Computed values

We ran GGA-PBEsol on Rb3MnO4 in I-42m and found that its maximum atom-resolved spin moment is 1.588 μ_B.
When monoclinic PrCoC₂ in Cc is calculated with HSE, the maximum atom-resolved spin moment is 1.986 μ_B.